Calculated properties

- α-silver gallium oxide (space group R-3m), +3% uniaxial strain along [1-100]: BEEF-vdW strain-induced change in total energy 5.749 meV atom⁻¹, uniaxial stress σ (positive in tension) 4.856 GPa
- PbSi2CGe2 (space group P3m1), +3% biaxial strain in the (11-20) plane, other dimensions held: HISS strain-induced change in total energy 25.01 meV atom⁻¹, ⟨σ∥⟩ (tension positive) 6.268 GPa